Calculations on ErMgAu (space group P-62m) with DFT (r2SCAN) yield a shear modulus of 26 GPa and a Young's modulus of 70 GPa.
Calculations on the (0001) surface plane of CaCu5 (space group P6/mmm) (slab: large) with RPBE (remark: relaxed again to a volume 9% larger than its try's) yield an adsorption energy of S by RPBE of -1.99 eV.
With DFT (r2SCAN), we obtain for the (01-18) surface plane of La4N3F (space group R-3m) (remark: on (01−18), next to La and N) a transition-state energy for splitting H2 in r2SCAN of 0.14 eV and an energy of H2's fragments side by side in r2SCAN of -0.32 eV.
With DFT (r2SCAN), we obtain for Lu31ScO32(O2)16 (space group Cm) a density of 9.32 g/cm³, an energy above competing phases of 28 meV/atom and a cohesive energy of 6.53 eV/atom.
Calculations on Sr2(PO4)I (space group P21/c) with DFT (r2SCAN) yield a formation energy of -3.0 eV per atom.
With r²SCAN+rVV10, we obtain for MgCoOS (space group P63mc) a density of 3.88 g/cm³, an energy above competing phases of 249 meV/atom and a cohesive energy of 4.69 eV/atom.
Calculations on the (110) surface plane of Al2SiS (space group I-42d) with DFT (r2SCAN) yield an ionization potential of 5.3 eV.
With r²SCAN+U+rVV10, we obtain for MgCoO2 (space group P4/mmm) a net magnetic moment of 0.0 μB per atom.
With DFT (r2SCAN), we obtain for Ni2N (space group P4/mmm) (remark: with most of the surface rearranged) an elongation of the equilibrium shape of 1.66, a flatness of the equilibrium shape of 1, a share of the equilibrium shape on its main form of face of 53 %, a mean surface energy of the equilibrium shape of 1.37 J/m², a formation energy of a 5 nm particle of 0.197 eV per atom and a sphericity of the equilibrium shape of 0.89.
With r²SCAN+rVV10, we obtain for GdB (space group Cmcm) a net magnetic moment of 0.0 μB per atom.
Calculations on Cu2NiTeO6 (space group Ibca) with r²SCAN+U yield a density of 6.24 g/cm³ and an energy above competing phases of 12 meV/atom.
With a hydrogen-like model (on r²SCAN+rVV10's band mass), we obtain for an antimony dopant on a tin site in Bi2SnS4 (space group R-3m) (remark: a hydrogen-like estimate) a defect's donor level by HSE06, below the conduction-band bottom of 0.00 eV and a defect's deepest level by HSE06, from the nearer band edge of 0.00 eV.